First-principles data

At the PBE+D3(BJ) level, a sheet of NbMoSe₄ (space group Cm) (layer number N = 1) shows a D(E) averaged from about 0.2 eV below to about 0.2 eV above EF of 0.687 states/eV per atom. According to GGA-PBE, ordered Si₀.₆₂₅Ge₀.₃₇₅ (space group P4̄3m) has an ω_max(Γ) of the simulation cell of 455.7 cm-1. According to r2SCAN meta-GGA, Si at the Sb position (SiSb) in Ge₂SbGaTe₄Se (space group P3m1) (1 in every 4 substituted) (remark: doubtful: it includes the strain energy of another functional's geometry) has an energy of substitution of 0.6 eV. At the optB88-vdW level, Ni₃Sn₄(110) surface (space group C2/m) (film thickness 7.7 Å) shows a D(E) averaged from about 0.2 eV below to about 0.2 eV above EF of 0.674 states/eV per atom.